First-principles data

Crystal & Symmetry & Case & Theory & Remark & Specific surface energy [J/m2] \\
\hline
ZrSiN & P4/nmm & (001) surface & r²SCAN & - & 0.4 \\
MoLaB$_4$ & Pbam & (100) surface & r²SCAN & - & 2.2 \\
CuV2O6 & P21/c & (001) surface & r²SCAN & - & 0.7 \\
HfGaLaCaO$_6$ & Pc & (102) surface & r²SCAN & - & 1.5 \\
Sn(AsO$_4$)(OH)·H$_2$O & P$\bar{1}$ & (100) surface & r²SCAN & - & 0.6 \\
kahlenbergite (Al$_{11}$KO$_{17}$) & - & (0001) surface & r²SCAN & - & 1.5 \\
MoScSrNaO$_6$ & Pc & (001) surface & r²SCAN & may be polar & 1.2 \\
Ag$_{35}$La & P$\bar{6}$m2 & (10$\bar{1}$0) surface & LDA & - & 1.1 \\
Ga2(CN2)3 & R-3c & (11-20) surface & r²SCAN & - & 0.5 \\
CoMnSi$_2$ & P2$_1$ & (012) surface & r²SCAN & - & 2.0 \\
Mg3In4Ga & I4/mmm & (116) surface & r²SCAN & - & 0.5 \\
Zr3O3N2 & Cmcm & (100) surface & r²SCAN & - & 1.2 \\